Simulation summary

| Formula | Symmetry | Theory | Result |
|---|---|---|---|
| IrPCl2 | P3m1, no. 156 | r²SCAN+rVV10 | valence-band hole effective mass within the ab plane 2.5 m₀; c-axis hole effective mass 6.4 m₀ |
| BiAgBr4 | P2/m, no. 10 | r²SCAN+rVV10 | m*_h,b 1.2 m₀; effective mass of holes in the [101] direction 1.7 m₀; effective mass of holes at an angle of 3° to [10−1] 18 m₀ |